Calculated properties

Within r²SCAN, Ti2PdSb3 [P-4m2] (remark: without LO-TO splitting) is found to have a top zone-centre optical mode of 222 cm-1.